Simulation summary

## Cs(O2)2Cl [I4/mmm]
hybrid DFT (HSE06) results
calculated band gap: 2.95 eV